Si2N2O [Cmc21], -3% biaxial strain in the (010) plane / GGA-PBEsol / electron band mass 0.47 m_0
AlV [#187] / GGA-PBEsol / atomic volume 14.1 A^3/atom
Ti2Cr3Si [#194] / GGA-PBE / net magnetic moment μ 0.00 μB/atom
TlInPAs [#25] / GGA-PBE (remark: without LO-TO splitting) / highest phonon wavenumber at q = 0 (without LO–TO splitting) 275 cm^-1